Simulation summary

Formula & Space group & Theory & Effective mass of electrons [m_0] \\
\hline
YAgSSe & R-3m & optB88-vdW & 0.30 \\
CaAs2S4 & R-3m & BEEF-vdW & 0.29 \\